compound, space group, theory, remark, E_form [eV per atom]
Mg4ZnS5, R3m, r²SCAN, -, -1.5
PbMg2S3, No. 164, WC, -, -1.1
CoFe, No. 38, AM05, doubtful: it includes the strain energy of another functional's geometry, 0.1
Al2Pt2LaZn, No. 164, r2SCAN+SOC, -, -1.0
AlGaScN3, No. 156, PET-OMat-S (machine-learned potential), -, -1.0
HgP2, No. 98, r²SCAN, -, 0.0
LiRbBr2, No. 166, HSE, -, -1.7
Cu2ScYO2S2, No. 99, r²SCAN, -, -2.2
Ga2B2AsBi3, No. 5, DFT-LDA, -, 0.4
SnCs2Cl4I2, No. 139, LAK, -, -1.6
Nb3Ta2Zr, No. 123, MS1, -, 0.0
Al2MgB6, No. 166, rSCAN, doubtful: it includes the strain energy of another functional's geometry, -0.2
Ta3AlB8, P6/mmm, GGA-PBEsol, -, -0.5
La3P2S, No. 164, HSE, -, -2.0
InZnRbBr6, No. 149, GGA-PBEsol, -, -1.2
CuAgPtHf, No. 119, r²SCAN, -, -0.4
Heusler GaCu2Sc, No. 225, HSE, doubtful: it includes the strain energy of another functional's geometry, -0.4
Cs2KP, No. 225, DFT-LDA, doubtful: it includes the strain energy of another functional's geometry, -0.3
AgYTeSe, No. 35, MACE-MPA-0 (machine-learned potential), -, -1.1
ZnNiHf4, No. 65, HSE, -, -0.2
AuRuLa4, No. 65, vdW-DF, -, -0.4
Nb2TaZrN4, No. 25, WC, doubtful: it includes the strain energy of another functional's geometry, -1.4
magnesium tin nitride, No. 122, HSE, doubtful, -0.3
MoVTi2Si4, No. 25, PET-OMat-S (machine-learned potential), -, -0.4